Calculations on Al5Zn5Sr2 (Pmmm) with linear response in r2SCAN yield an electron-phonon coupling λ of 0.42.

With r²SCAN, we obtain for Ga3Y2 (I4/mmm) a formation energy of -0.48 eV/atom.

Calculations on the (10-1) surface of Na3Mg2SbS6 (C2/m) with r²SCAN yield a surface energy of 0.38 J/m2.

Calculations on β-YF3 with DD-RSH-CAM with spin-orbit coupling yield a calculated excess of the least direct gap over the band gap by DD-RSH-CAM of 0.00 eV.

With r2SCANh, we obtain for Ta3HoO9 (P2_1/m) (remark: 4f moments left out) a magnetic moment of 0.00 μB/atom.

Calculations on the Nb4Ba3O12 (310) surface (Im-3m) with r²SCAN yield a surface energy of 1.19 J/m2.

Calculations on AlHg2AgS4 (I-42m) with HSE06 yield a static dielectric constant of 13.4.

With HSE06, we obtain for AlInP2 (P-4m2) a magnetic moment of 0.00 μB/atom.

Calculations on Al8CoHf2 (P4/mmm) with r²SCAN yield a root-mean-square Fermi velocity of 6.20 10⁵ m/s, a plasma frequency along a of 5.23 eV, a plasma frequency along b of 5.23 eV and a plasma frequency along c of 2.25 eV.

With r²SCAN, we obtain for Ni3CoSi8 (Pm-3m) a volume of 12.8 Å³/atom.

Calculations on rhombohedral Sb2Te3 (R-3m) with r2SCAN+rVV10 yield a lattice thermal conductivity in r2SCAN with dispersion forces at 300 K in the best direction of 2.1 W/(m K).

With r2SCAN+rVV10, we obtain for the MgScSbTe (10-11) surface (P6_3mc) (remark: may be polar) a surface energy of 0.73 J/m2.

Calculations on SrFePO4F2 (P2_1/c) (temperature: 300, mass of: Sr, mass: 137.3) with Boltzmann equation in r2SCAN+U, with Sr's mass set to 137.3 (remark: without scattering by spins) yield a mean lattice thermal conductivity at 300 K by the Boltzmann equation in r2SCAN+U, with one element's mass changed of 1.14 W/(m K), a lattice thermal conductivity in its best direction at 300 K by the Boltzmann equation in r2SCAN+U, with one element's mass changed of 1.60 W/(m K), a lattice thermal conductivity in its worst direction at 300 K by the Boltzmann equation in r2SCAN+U, with one element's mass changed of 0.73 W/(m K), a ratio of the best direction's lattice thermal conductivity to the worst's at 300 K by the Boltzmann equation in r2SCAN+U, with one element's mass changed of 2.20, a mean lattice thermal conductivity with one isotope of each element at 300 K by the Boltzmann equation in r2SCAN+U, with one element's mass changed of 1.15 W/(m K) and a lattice thermal conductivity along a at 300 K by the Boltzmann equation in r2SCAN+U, with one element's mass changed of 1.42 W/(m K).

With HSE06, we obtain for CrIn3Mg2S8 (R-3m) a free path beyond which half of the heat is carried at 300 K by the Boltzmann equation in HSE06 of 163.0 nm and a share of the heat-carrying phonons' scattering that is by four-phonon collisions at 300 K by the Boltzmann equation in HSE06 of 6.7 %.

Calculations on Cd3Mg2Se5 (I-4m2) with r²SCAN yield a static dielectric constant of 8.5.

With r2SCAN+rVV10, an upper bound, we obtain for GdK3I6 (C2) a depth of the polar well of 1.5 meV per atom and a barrier to reversing the polarisation of 61.4 meV per atom.

Calculations on BiPrBa (I4/mmm) with r²SCAN yield a formation energy of -0.93 eV/atom.

Calculations on ZnPt2Ti3 (P-3m1) with r²SCAN yield a magnetic moment of 0.00 μB/atom.

Calculations on Ga2Sr3P4 (C2/c) (temperature: 600, bands: hse06, carriers: electrons, doping: 19) with strained cells' stresses (r2SCAN+U) yield a longitudinal modulus, as AMSET was given it of 96 GPa.

Calculations on Mn5PdS8 (F-43m) with r2SCANh (remark: the magnetic order is undecided) yield a largest atomic moment of 4.14 μB, a magnetisation of 0.40 T and a lead of parallel spins over the best other order of -5 meV per magnetic atom.

Calculations on Ca2Sb2O7 (Imma) with r²SCAN yield a magnetic moment of 0.00 μB/atom.

Calculations on SnGa4Sb2Se (I-4) (temperature: 300) with r2SCAN+rVV10 yield a lattice thermal conductivity in its best direction at 300 K by the Boltzmann equation in r2SCAN of 9.37 W/(m K), a mean lattice thermal conductivity with one isotope of each element at 300 K by the Boltzmann equation in r2SCAN of 9.19 W/(m K), a share of the heat-carrying phonons' scattering that is by four-phonon collisions at 300 K by the Boltzmann equation in r2SCAN of 11.2 %, a free path beyond which half of the heat is carried at 300 K by the Boltzmann equation in r2SCAN of 112.4 nm, a lattice thermal conductivity along a at 300 K by the Boltzmann equation in r2SCAN of 9.37 W/(m K) and a lattice thermal conductivity along b at 300 K by the Boltzmann equation in r2SCAN of 9.37 W/(m K).

With r²SCAN, we obtain for SnLi2GeS4 (Cm) a density-of-states mass of the electrons of 1.22 mₑ, a density-of-states mass of the holes of 2.93 mₑ, an electrons' least distance to the next band, among the states near their edge of 0.46 eV, an electron mass in the lightest direction of 0.30 mₑ, an electron mass in the heaviest direction of 1.48 mₑ and a distance from the electrons' edge to the other spin's of 0.00 eV.

Calculations on Ca4SrO5 (C2/m) with HSE06 yield a calculated least direct gap of 5.48 eV, a calculated band gap with spin-orbit coupling of 5.15 eV, a density of 3.76 g/cm³ and an energy above competing phases of 19 meV/atom.